Relaxed structures from a DFT study of interstitial F in MgZn7Se8 (F-43m)

They can include metastable forms and reference structures, such as a clean host or a free molecule. Learned potentials proposed many of the starting structures, and made any amorphous part.

A periodic cell (FMg4Se32Zn28, charge -1), relaxed in r2SCAN with forces of up to 0.14 eV/Å left:
65
Lattice="0 11.4043 0 -11.4043 0 0 0 0 11.4043" pbc="T T T"
Zn -5.739 0.005 0.002
Zn -0.008 5.73 0.005
Zn -2.751 2.744 0.069
Mg -0.233 0.23 0.227
F -1.365 1.349 1.357
Se -4.359 1.432 1.426
Se -1.433 4.354 1.429
Se -9.959 7.125 1.433
Se -7.129 9.963 1.432
Se -9.798 1.476 1.474
Se -7.143 4.291 1.46
Se -4.289 7.148 1.466
Se -1.468 9.786 1.464
Zn -2.738 0.068 2.733
Zn -0.072 2.745 2.752
Zn -5.73 2.862 2.861
Zn -8.567 5.687 2.881
Zn -2.866 5.726 2.86
Zn -11.399 8.499 2.88
Zn -5.691 8.572 2.881
Zn -8.507 11.399 2.881
Se -9.984 4.222 4.221
Se -4.212 9.992 4.208
Se -7.15 1.471 4.284
Se -4.287 4.29 4.283
Se -7.141 7.148 4.291
Se -1.471 7.147 4.284
Se -9.983 9.985 4.28
Se -1.43 1.432 4.354
Zn -0.005 0.005 5.734
Zn -8.572 2.881 5.692
Zn -2.864 2.864 5.726
Mg -11.372 5.712 5.701
Zn -5.718 5.718 5.715
Zn -8.569 8.571 5.726
Zn -2.884 8.572 5.686
Mg -5.699 11.381 5.696
Se -9.962 1.438 7.126
Se -4.288 1.472 7.146
Se -7.144 4.299 7.14
Se -1.464 4.291 7.139
Se -4.294 7.148 7.137
Se -1.436 9.963 7.124
Se -9.968 7.198 7.193
Se -7.189 9.976 7.186
Zn -11.403 2.883 8.504
Zn -2.885 11.4 8.503
Zn -5.696 2.881 8.57
Zn -8.573 5.726 8.569
Zn -2.885 5.687 8.563
Zn -11.402 8.615 8.618
Zn -5.73 8.571 8.565
Zn -8.62 11.392 8.616
Se -1.478 1.476 9.791
Se -7.131 1.438 9.958
Se -4.223 4.221 9.98
Se -9.985 4.285 9.981
Se -1.437 7.125 9.956
Se -7.197 7.198 9.964
Se -4.285 9.986 9.979
Se -10.075 10.069 10.07
Zn -8.508 2.882 11.401
Mg -5.705 5.711 11.368
Zn -2.885 8.5 11.393
Zn -8.622 8.616 11.397

A periodic cell (FMg4Se32Zn28, charge +1), relaxed in r2SCAN with forces of up to 0.14 eV/Å left:
65
Lattice="0 11.4043 0 -11.4043 0 0 0 0 11.4043" pbc="T T T"
Zn -11.376 5.687 0.008
Mg -11.317 0.237 0.202
Se -7.252 10.213 1.177
Se -8.894 0.576 1.26
F -11.1 1.806 1.325
Se -4.267 1.427 1.392
Se -1.548 4.399 1.388
Se -9.96 7.159 1.394
Se -4.301 7.267 1.417
Se -1.418 9.989 1.445
Se -7.14 4.202 1.459
Zn -5.658 2.838 2.835
Zn -0.271 2.956 2.849
Zn -8.59 5.669 2.781
Zn -2.932 5.792 2.842
Zn -0.026 8.537 2.808
Zn -2.858 11.389 2.816
Zn -5.559 8.386 3.108
Zn -8.543 0.013 3.531
Se -9.965 4.153 4.125
Se -1.462 7.168 4.23
Se -1.453 1.399 4.272
Se -4.274 4.292 4.269
Se -7.187 7.085 4.276
Se -4.237 9.971 4.274
Se -7.022 1.546 4.434
Se -10.042 9.855 4.421
Mg -11.38 5.661 5.635
Zn -0.036 0.016 5.746
Zn -8.594 2.896 5.749
Zn -2.82 2.877 5.693
Zn -5.715 5.678 5.712
Zn -2.829 8.542 5.723
Zn -8.565 8.449 5.818
Mg -5.644 11.377 5.84
Se -9.993 1.438 7.122
Se -7.162 4.319 7.134
Se -1.425 4.254 7.148
Se -4.282 7.122 7.109
Se -1.441 9.983 7.125
Se -4.156 1.486 7.165
Se -9.98 7.071 7.212
Se -7.176 9.895 7.181
Zn -5.616 2.939 8.442
Zn -2.825 5.713 8.526
Zn -0.036 8.538 8.529
Zn -8.595 11.369 8.526
Zn -2.801 0.024 8.573
Zn -0.02 2.841 8.578
Zn -8.593 5.642 8.644
Zn -5.697 8.519 8.563
Se -6.999 1.425 9.748
Se -4.247 4.298 9.919
Se -7.193 7.171 9.949
Se -10.084 10.019 9.896
Se -4.222 9.952 9.93
Se -1.45 1.466 9.976
Se -1.411 7.108 9.98
Se -9.943 4.148 10.085
Zn -5.59 0.077 11.223
Zn -8.282 2.751 11.3
Zn -8.666 8.602 11.251
Zn -2.869 2.882 11.36
Mg -5.725 5.715 11.4
Zn -2.778 8.594 11.379

A periodic cell (FMg4Se32Zn28, charge +1), relaxed in r2SCAN with forces of up to 0.14 eV/Å left:
65
Lattice="0 11.4043 0 -11.4043 0 0 0 0 11.4043" pbc="T T T"
Zn -11.386 5.728 0.014
Mg -11.341 0.266 0.196
Se -8.919 0.574 1.244
Se -7.259 10.231 1.191
Se -4.269 1.461 1.399
F -11.192 1.801 1.355
Se -1.552 4.434 1.393
Se -9.965 7.198 1.397
Se -4.308 7.268 1.43
Se -1.429 10.001 1.436
Se -7.147 4.226 1.454
Zn -5.664 2.879 2.841
Zn -8.6 5.685 2.77
Zn -0.037 8.565 2.811
Zn -2.872 11.402 2.812
Zn -0.298 2.982 2.862
Zn -2.922 5.806 2.863
Zn -5.545 8.363 3.143
Zn -8.543 0.018 3.512
Se -9.973 4.176 4.12
Se -1.467 7.201 4.243
Se -1.474 1.41 4.279
Se -4.282 4.319 4.284
Se -7.215 7.106 4.275
Se -4.259 9.992 4.275
Se -7.037 1.564 4.418
Se -10.051 9.882 4.424
Mg -11.384 5.68 5.631
Zn -8.596 2.922 5.743
Zn -2.83 2.884 5.707
Zn -5.726 5.721 5.716
Zn -2.847 8.574 5.731
Zn -0.044 0.041 5.761
Zn -8.58 8.479 5.82
Mg -5.665 11.4 5.832
Se -9.991 1.465 7.123
Se -7.166 4.349 7.131
Se -1.427 4.275 7.143
Se -4.283 7.141 7.122
Se -1.444 9.99 7.129
Se -4.177 1.495 7.169
Se -9.983 7.084 7.21
Se -7.177 9.911 7.182
Zn -5.634 2.951 8.451
Zn -2.827 5.728 8.531
Zn -0.024 8.56 8.531
Zn -8.595 11.384 8.52
Zn -2.818 0.026 8.572
Zn -0.025 2.868 8.577
Zn -5.712 8.523 8.575
Zn -8.593 5.668 8.652
Se -7.018 1.446 9.763
Se -4.248 4.307 9.916
Se -4.247 9.968 9.944
Se -10.089 10.051 9.905
Se -1.462 1.483 9.956
Se -1.412 7.139 9.974
Se -7.196 7.185 9.97
Se -9.96 4.18 10.092
Zn -5.597 0.112 11.236
Zn -8.313 2.774 11.311
Zn -8.675 8.627 11.252
Zn -2.854 2.895 11.366
Mg -5.719 5.724 11.395
Zn -2.798 8.602 11.386

A periodic cell (FMg4Se32Zn28, charge -1), relaxed in r2SCAN with forces of up to 0.20 eV/Å left:
65
Lattice="0 11.4043 0 -11.4043 0 0 0 0 11.4043" pbc="T T T"
Se -4.345 7.046 1.31
Se -4.268 1.417 1.388
Se -9.9 1.495 1.373
Se -1.412 4.259 1.41
Se -9.974 7.119 1.395
Se -1.48 9.908 1.404
Se -7.131 9.977 1.416
Se -7.172 4.224 1.608
Zn -8.58 0.017 2.803
Zn -11.381 2.812 2.803
Zn -2.904 5.697 2.752
Zn -5.686 8.488 2.756
Zn -0.015 8.534 2.808
Zn -2.852 11.376 2.808
Zn -5.686 2.815 2.878
Zn -8.58 5.701 2.881
Se -7.163 1.415 4.233
Se -1.429 1.407 4.234
Se -9.971 4.217 4.229
Se -7.124 7.141 4.247
Se -1.495 7.147 4.173
Se -4.25 9.91 4.179
Se -9.99 9.969 4.226
Se -4.253 4.271 4.251
Mg -0.006 5.721 5.649
Zn -8.555 2.826 5.666
Zn -2.865 2.82 5.686
Zn -5.699 5.697 5.659
Zn -8.567 8.544 5.667
Zn -2.866 8.533 5.661
Mg -5.661 11.4 5.679
Zn -0.006 11.386 5.665
Se -7.137 4.285 7.032
Se -9.978 1.403 7.09
Se -1.429 4.227 7.089
Se -4.271 7.118 7.1
Se -9.953 7.161 7.127
Se -7.154 9.938 7.094
Se -1.444 9.974 7.08
Se -4.286 1.504 7.161
Zn -2.882 0.023 8.49
Zn -0.008 2.834 8.514
Zn -2.767 5.719 8.487
Zn -5.692 8.579 8.514
Zn 0 8.561 8.512
Zn -8.549 11.363 8.51
Zn -8.517 5.68 8.566
Zn -5.803 2.998 8.68
Se -7.126 1.305 9.944
Se -1.436 1.413 9.895
Se -4.048 4.242 9.886
Se -10.037 4.282 9.927
Se -1.396 7.14 9.942
Se -7.187 7.269 9.886
Se -9.964 9.948 9.906
Se -4.247 9.971 9.938
F -6.993 4.248 10.071
Mg -5.91 5.45 11.158
Zn -8.407 2.962 11.284
Zn -2.792 2.815 11.371
Zn -0.014 5.684 11.374
Zn -2.893 8.482 11.371
Zn -8.565 8.582 11.379
Mg -11.391 11.399 11.395
Zn -5.694 11.36 11.374

A periodic cell (FMg4Se32Zn28, charge -1), relaxed in r2SCAN:
65
Lattice="0 11.4043 0 -11.4043 0 0 0 0 11.4043" pbc="T T T"
Zn -8.554 2.858 0.028
Se -9.974 1.444 1.425
Se -4.287 1.395 1.351
Se -1.439 4.266 1.416
Se -9.981 7.112 1.403
Se -4.259 7.137 1.42
Se -1.469 9.935 1.448
Se -7.147 9.962 1.413
Se -7.137 4.196 1.489
Zn -0.011 2.828 2.841
Zn -8.551 5.669 2.823
Zn -2.874 5.704 2.834
Zn -5.729 8.499 2.825
Zn -0.023 8.529 2.828
Zn -8.625 11.369 2.825
Zn -2.918 0.011 2.889
Zn -5.651 2.709 2.991
Se -7.363 1.454 4.235
Se -9.981 4.26 4.222
Se -1.447 7.129 4.227
Se -4.236 9.797 4.198
Se -1.38 1.396 4.262
Se -4.301 4.359 4.275
Se -7.162 7.119 4.261
Se -10.004 9.937 4.264
F -4.409 1.384 4.375
Mg -5.492 0.216 5.469
Zn -3.006 2.71 5.619
Zn -8.644 2.863 5.719
Zn -5.728 5.729 5.702
Mg -0.017 5.686 5.722
Zn -2.854 8.505 5.683
Zn -8.512 8.594 5.705
Zn -0.002 11.374 5.693
Se -7.053 10.045 7.03
Se -10.01 1.405 7.142
Se -1.501 4.194 7.115
Se -7.137 4.263 7.116
Se -4.281 7.125 7.131
Se -9.925 7.171 7.132
Se -1.438 9.957 7.122
Se -4.244 1.446 7.332
Zn -0.032 2.86 8.538
Zn -8.563 5.692 8.529
Zn -2.847 5.667 8.521
Zn 0.001 8.53 8.529
Zn -5.73 8.592 8.489
Zn -8.509 11.372 8.484
Zn -5.733 2.854 8.601
Zn -2.836 11.369 8.608
Se -7.164 7.166 9.899
Se -9.921 9.928 9.896
Se -7.167 1.413 9.984
Se -1.439 1.449 9.959
Se -9.978 4.271 9.966
Se -4.252 4.262 9.952
Se -1.423 7.109 9.955
Se -4.284 9.934 9.98
Zn -2.873 2.831 11.387
Mg -5.748 5.685 11.4
Zn -0.012 5.679 11.392
Zn -8.558 8.532 11.38
Zn -2.844 8.525 11.403
Mg -11.396 11.359 11.378
Zn -5.719 11.377 11.374

A periodic cell (FMg4Se32Zn28, charge -1), relaxed in r2SCAN with forces of up to 0.18 eV/Å left:
65
Lattice="0 11.4043 0 -11.4043 0 0 0 0 11.4043" pbc="T T T"
Zn -8.597 2.757 0
Mg -5.692 5.669 0.007
Se -10.048 1.314 1.333
Se -4.269 1.405 1.409
Se -7.184 4.19 1.428
Se -1.414 4.258 1.427
Se -9.962 7.116 1.408
Se -4.225 7.151 1.434
Se -7.105 9.955 1.425
Se -1.468 9.906 1.584
Zn -11.386 2.756 2.782
Zn -5.714 2.814 2.823
Zn -8.556 5.667 2.825
Zn -2.863 5.679 2.829
Zn -5.697 8.512 2.832
Zn -8.601 11.375 2.779
Zn -11.391 8.514 2.885
Zn -2.868 11.382 2.882
Se -7.188 1.422 4.192
Se -9.946 4.188 4.196
Se -4.284 4.24 4.25
Se -1.457 7.105 4.237
Se -4.268 9.909 4.236
Se -1.425 1.417 4.266
Se -7.137 7.097 4.26
Se -9.951 9.95 4.271
Mg -5.697 0.001 5.673
Zn -8.558 2.813 5.675
Zn -2.865 2.818 5.698
Mg -11.359 5.686 5.687
Zn -5.711 5.665 5.677
Zn -8.579 8.495 5.728
Zn -2.852 8.519 5.666
Zn -11.399 11.374 5.67
Se -1.438 9.961 7.028
Se -9.97 1.398 7.115
Se -1.456 4.238 7.109
Se -7.142 4.253 7.103
Se -4.275 7.093 7.094
Se -7.125 9.906 7.106
Se -4.235 1.426 7.159
Se -9.998 7.177 7.2
Zn -5.705 2.82 8.523
Zn -11.394 2.876 8.519
Zn -8.582 5.7 8.523
Zn -2.858 5.657 8.525
Zn -5.697 8.521 8.533
Zn -8.483 11.38 8.512
Zn -2.77 11.352 8.605
Zn -0.129 8.684 8.714
Se -1.477 1.586 9.91
Se -4.27 4.227 9.915
Se -7.124 7.096 9.912
Se -9.739 9.904 9.923
Se -7.11 1.415 9.964
Se -9.952 4.25 9.968
Se -1.44 7.013 9.982
Se -4.316 9.955 9.961
F -1.266 10.014 10.002
Mg -0.196 11.152 11.152
Zn -2.87 2.879 11.398
Zn -11.383 5.659 11.397
Zn -8.468 8.501 11.395
Zn -2.768 8.6 11.363
Zn -5.706 11.373 11.384

A periodic cell (FMg8Se64Zn56, charge -1), relaxed in r2SCAN:
129
Lattice="-11.4043 0 11.4043 0 11.4043 11.4043 -11.4043 11.4043 0" pbc="T T T"
Zn -8.548 8.548 0.002
Zn -2.851 5.697 2.851
Se -4.278 4.273 4.278
Se -7.126 7.124 4.277
Se -9.966 9.963 4.276
Se -12.825 12.823 4.273
Zn -2.851 2.849 5.701
Mg -11.367 5.684 5.689
Zn -5.706 5.705 5.707
Zn -8.542 8.543 5.717
Zn -11.396 11.395 5.701
Mg -5.685 11.363 5.687
Zn -8.54 14.236 5.694
Se -7.126 4.273 7.128
Se -4.276 7.123 7.128
Se -12.816 9.951 7.11
Se -9.954 12.813 7.111
Se -15.665 12.864 7.138
Se -12.867 15.662 7.139
Se -9.954 7.174 7.176
Se -7.177 9.954 7.177
Zn -8.549 0.001 8.549
Zn -8.542 5.716 8.542
Zn -5.717 8.542 8.542
Zn -0.003 8.548 8.548
Zn -14.264 11.384 8.497
Zn -5.695 14.236 8.54
Zn -11.385 14.263 8.496
Zn -17.1 8.551 8.551
Zn -11.368 8.604 8.606
Zn -8.607 11.365 8.607
Zn -17.083 14.276 8.561
Zn -14.277 17.081 8.56
Zn -8.55 17.097 8.55
Se -12.86 12.859 9.773
Se -9.965 4.273 9.966
Se -12.816 7.105 9.954
Se -7.175 7.174 9.955
Se -15.669 9.966 9.971
Se -4.276 9.963 9.966
Se -18.53 12.828 9.96
Se -7.112 12.813 9.954
Se -15.611 15.609 9.967
Se -9.969 15.667 9.969
Se -12.831 18.526 9.959
Se -10.055 10.051 10.055
Zn -11.397 5.697 11.397
Mg -5.688 5.684 11.368
Zn -14.265 8.492 11.384
Zn -8.606 8.603 11.367
Zn -17.121 11.394 11.396
Zn -5.701 11.395 11.396
Zn -19.948 14.252 11.396
Zn -8.497 14.263 11.385
Zn -11.395 17.121 11.395
Zn -14.253 19.947 11.395
Mg -11.4 22.799 11.401
Zn -14.133 14.132 11.455
Mg -11.626 11.62 11.626
F -12.752 12.736 12.749
Se -12.827 4.267 12.827
Se -9.954 7.105 12.816
Se -18.529 9.955 12.833
Se -7.11 9.951 12.817
Se -15.749 12.814 12.816
Se -4.273 12.823 12.826
Se -18.557 15.645 12.848
Se -12.815 15.744 12.816
Se -9.958 18.526 12.832
Se -15.649 18.553 12.846
Se -15.665 7.133 12.866
Se -12.863 9.766 12.863
Se -21.344 12.855 12.858
Se -9.775 12.859 12.861
Se -7.14 15.662 12.867
Se -12.86 21.339 12.861
Zn -14.13 11.456 14.129
Zn -11.454 14.134 14.135
Zn -17.115 14.241 14.244
Zn -19.945 17.096 14.24
Zn -14.242 17.114 14.243
Zn -17.098 19.944 14.238
Zn -11.385 8.492 14.264
Zn -17.082 8.558 14.277
Zn -19.948 11.395 14.253
Zn -8.497 11.384 14.264
Zn -22.802 14.251 14.252
Zn -5.701 14.253 14.254
Zn -8.559 17.082 14.277
Zn -11.395 19.947 14.253
Zn -14.253 22.802 14.253
Se -15.611 9.962 15.612
Se -21.337 15.639 15.643
Se -9.966 15.61 15.613
Se -15.642 21.335 15.642
Se -12.866 7.132 15.665
Se -9.971 9.966 15.669
Se -18.555 12.843 15.651
Se -12.815 12.814 15.748
Se -7.138 12.863 15.666
Se -15.669 15.667 15.669
Se -18.526 18.524 15.673
Se -12.845 18.553 15.651
Zn -14.277 8.558 17.082
Zn -8.552 8.551 17.099
Zn -11.396 11.395 17.121
Zn -14.244 14.242 17.114
Zn -8.56 14.276 17.084
Mg -22.796 17.098 17.103
Zn -17.095 17.094 17.095
Zn -14.238 19.944 17.097
Mg -17.101 22.794 17.102
Se -12.832 9.955 18.529
Se -9.96 12.828 18.53
Se -18.526 15.669 18.526
Se -15.674 18.524 18.526
Se -15.65 12.844 18.556
Se -12.848 15.645 18.557
Se -21.344 18.56 18.563
Se -18.563 21.341 18.563
Zn -14.253 11.395 19.948
Zn -11.396 14.252 19.948
Zn -14.24 17.096 19.944
Se -12.857 12.855 21.344
Se -15.643 15.639 21.337
Se -18.563 18.56 21.344
Se -21.345 21.342 21.345
Zn -14.253 14.251 22.801
Mg -17.103 17.097 22.796

A periodic cell (FMg8Se64Zn56, charge +1), relaxed in r2SCAN:
129
Lattice="-11.4043 0 11.4043 0 11.4043 11.4043 -11.4043 11.4043 0" pbc="T T T"
Zn -2.947 5.786 2.844
Zn -0.268 2.946 2.855
Zn -5.653 8.527 3.034
Zn -8.609 11.488 3.595
Se -4.298 4.304 4.268
Se -7.183 7.144 4.292
Se -12.864 12.8 4.291
Se -10.058 9.867 4.468
Zn -2.845 2.888 5.679
Zn -5.708 5.722 5.706
Zn -2.847 8.552 5.708
Zn -11.469 11.424 5.794
Zn -8.598 14.32 5.782
Zn -8.556 8.472 5.862
Mg -5.624 11.377 5.875
Se -7.144 4.302 7.106
Se -4.283 7.139 7.126
Se -15.61 12.865 7.1
Se -12.855 15.665 7.138
Se -12.845 9.941 7.152
Se -7.168 9.923 7.231
Se -9.997 12.843 7.158
Se -9.96 7.072 7.26
Zn -5.616 2.925 8.427
Zn -2.832 5.724 8.537
Zn -14.23 11.43 8.522
Zn -8.607 17.127 8.529
Zn -11.409 8.537 8.589
Zn -5.694 8.523 8.607
Zn -8.569 11.416 8.591
Zn -2.81 11.405 8.614
Zn -11.427 14.288 8.568
Zn -5.719 14.279 8.572
Zn -8.559 5.616 8.65
Se -18.416 12.816 9.751
Se -15.624 9.938 9.896
Se -12.866 12.871 9.941
Se -15.634 15.666 9.922
Se -12.822 7.091 9.999
Se -7.162 7.122 9.984
Se -9.949 9.934 9.96
Se -4.268 9.971 9.998
Se -7.132 12.838 9.988
Se -9.991 15.696 9.979
Se -12.825 18.547 9.959
Se -9.946 4.135 10.094
Zn -16.958 11.484 11.194
Zn -19.664 14.178 11.293
Zn -11.383 5.672 11.423
Zn -8.551 8.546 11.416
Zn -14.225 8.566 11.389
Mg -11.406 11.412 11.4
Zn -5.704 11.404 11.411
Zn -2.868 14.246 11.376
Zn -14.239 14.286 11.384
Zn -8.568 14.266 11.4
Mg -17.08 17.092 11.425
Zn -11.414 17.132 11.395
Mg -5.753 17.127 11.384
Zn -14.219 19.976 11.41
Mg -22.683 11.633 11.644
Se -18.576 10.104 12.521
Se -20.205 11.872 12.678
F -11.053 1.765 12.783
Se -12.958 4.38 12.801
Se -9.983 7.113 12.831
Se -15.748 7.263 12.84
Se -7.136 9.971 12.829
Se -15.674 12.833 12.794
Se -4.282 12.833 12.832
Se -12.826 15.693 12.818
Se -9.97 18.578 12.795
Se -12.86 9.944 12.861
Se -9.952 12.867 12.857
Se -18.551 15.602 12.884
Se -7.171 15.653 12.858
Se -15.623 18.567 12.861
Se -12.821 21.392 12.854
Zn -8.58 5.678 14.236
Zn -5.715 8.532 14.238
Zn -14.233 11.428 14.23
Zn -8.563 11.404 14.246
Zn -2.876 11.377 14.238
Zn -11.401 14.269 14.239
Zn -5.71 14.26 14.248
Zn -8.58 17.113 14.212
Zn -11.432 19.952 14.223
Zn -11.413 8.543 14.251
Zn -17.057 14.252 14.254
Zn -14.243 17.109 14.253
Se -12.889 7.159 15.634
Se -7.169 12.868 15.634
Se -21.379 15.546 15.553
Se -9.947 15.664 15.631
Se -15.662 21.323 15.636
Se -15.64 10.007 15.672
Se -9.988 9.966 15.663
Se -12.831 12.843 15.665
Se -15.656 15.671 15.687
Se -18.55 18.491 15.65
Se -12.844 18.556 15.651
Se -18.418 12.955 15.883
Mg -11.4 5.663 17.031
Zn -8.572 8.525 17.074
Zn -11.41 11.405 17.082
Mg -5.71 11.402 17.083
Zn -14.234 14.251 17.126
Zn -8.558 14.262 17.083
Zn -17.113 17.096 17.086
Mg -11.402 17.088 17.118
Zn -14.263 19.944 17.086
Se -12.859 10 18.508
Se -9.992 12.842 18.499
Se -21.394 18.55 18.513
Se -15.671 18.503 18.507
Se -18.58 21.325 18.518
Se -15.593 12.895 18.648
Se -12.842 15.635 18.591
Se -18.547 15.716 18.552
Zn -11.434 8.566 19.903
Zn -8.6 11.362 19.883
Zn -17.11 19.946 19.891
Zn -11.409 14.218 19.981
Zn -14.255 17.095 19.954
Se -18.588 18.579 21.291
Se -21.487 21.438 21.298
Se -12.827 12.844 21.404
Se -15.666 15.673 21.359
Zn -20.086 19.964 22.603

A periodic cell (FMg8Se64Zn56, charge -1), relaxed in r2SCAN:
129
Lattice="-11.4043 0 11.4043 0 11.4043 11.4043 -11.4043 11.4043 0" pbc="T T T"
Zn -2.93 0.027 2.927
Zn -2.861 5.724 2.861
Zn -5.712 8.545 2.855
Zn -8.563 11.398 2.853
Zn -11.4 14.248 2.859
Zn -5.628 2.718 3.006
Se -4.292 4.368 4.293
Se -7.149 7.127 4.279
Se -9.983 9.962 4.275
Se -12.774 12.812 4.279
F -4.393 1.39 4.387
Mg -5.483 0.232 5.481
Zn -3.001 2.721 5.63
Mg -11.413 5.701 5.722
Zn -5.727 5.726 5.726
Zn -2.855 8.545 5.711
Zn -8.564 8.552 5.704
Zn -11.396 11.395 5.71
Mg -5.707 11.396 5.707
Zn -8.561 14.253 5.707
Mg -11.416 17.086 5.737
Se -7.145 4.266 7.144
Se -4.278 7.127 7.149
Se -12.84 9.969 7.139
Se -9.983 12.829 7.139
Se -12.91 15.596 7.122
Se -9.951 7.16 7.172
Se -7.169 9.941 7.168
Se -15.647 12.862 7.342
Zn -11.433 14.275 8.543
Zn -14.238 17.073 8.537
Zn -11.416 2.847 8.57
Zn -14.272 5.704 8.566
Zn -8.56 5.699 8.558
Zn -11.416 8.553 8.557
Zn -5.705 8.551 8.562
Zn -14.242 11.384 8.618
Zn -8.562 11.409 8.559
Zn -2.855 11.398 8.562
Zn -17.131 14.269 8.615
Zn -5.709 14.254 8.561
Zn -8.56 17.117 8.56
Zn -11.393 19.948 8.558
Se -9.949 9.935 9.947
Se -9.988 4.275 9.988
Se -12.835 7.121 9.987
Se -7.172 7.159 9.95
Se -15.695 9.955 10
Se -4.277 9.962 9.982
Se -18.558 12.818 10.002
Se -7.142 12.829 9.982
Se -12.842 12.862 9.975
Se -15.649 15.666 9.973
Se -9.977 15.676 9.978
Se -12.829 18.523 9.972
Zn -8.57 2.845 11.413
Zn -11.42 5.693 11.418
Mg -5.722 5.698 11.41
Zn -14.27 8.542 11.412
Zn -8.559 8.553 11.413
Zn -17.115 11.399 11.41
Mg -11.409 11.383 11.411
Zn -5.714 11.394 11.394
Zn -2.862 14.247 11.398
Zn -14.258 14.255 11.406
Zn -8.543 14.276 11.435
Zn -11.402 17.105 11.4
Mg -5.738 17.086 11.42
Zn -8.56 19.947 11.391
Zn -14.237 19.955 11.418
Mg -11.404 22.781 11.403
Se -12.845 4.268 12.843
Se -9.987 7.121 12.834
Se -18.543 9.967 12.834
Se -7.144 9.97 12.839
Se -15.686 12.826 12.836
Se -4.281 12.812 12.772
Se -9.976 12.864 12.844
Se -12.834 15.677 12.832
Se -15.649 18.541 12.844
Se -9.973 18.522 12.828
Se -15.665 7.155 12.859
Se -12.872 9.93 12.872
Se -21.357 12.852 12.862
Se -18.58 15.642 12.872
Se -7.122 15.595 12.914
Se -12.879 21.362 12.878
Zn -8.62 11.386 14.244
Zn -8.539 17.073 14.239
Zn -17.124 19.913 14.239
Zn -11.419 19.954 14.235
Zn -8.567 5.703 14.268
Zn -11.413 8.541 14.27
Zn -14.259 11.401 14.258
Zn -17.114 14.254 14.258
Zn -11.408 14.257 14.258
Zn -14.257 17.106 14.255
Se -12.846 18.541 15.647
Se -15.638 21.203 15.633
Se -12.858 7.154 15.666
Se -15.651 9.937 15.651
Se -10.001 9.955 15.695
Se -12.836 12.826 15.686
Se -18.571 12.856 15.651
Se -7.346 12.863 15.651
Se -21.354 15.647 15.656
Se -15.684 15.675 15.683
Se -9.975 15.668 15.65
Se -18.549 18.519 15.689
Zn -11.411 11.4 17.115
Zn -14.26 14.255 17.113
Zn -8.621 14.27 17.132
Zn -17.112 17.107 17.11
Zn -14.244 19.912 17.12
Zn -19.909 20.008 17.137
Se -12.836 9.968 18.543
Se -18.538 15.675 18.537
Se -15.692 18.519 18.547
Se -18.455 21.459 18.454
Se -10.004 12.819 18.559
Se -15.652 12.857 18.571
Se -12.874 15.643 18.58
Se -21.332 18.579 18.556
Zn -17.139 20.008 19.908
Zn -19.907 22.782 19.905
Se -18.556 18.577 21.333
Se -21.328 21.352 21.327
Se -12.862 12.851 21.357
Se -15.658 15.649 21.355
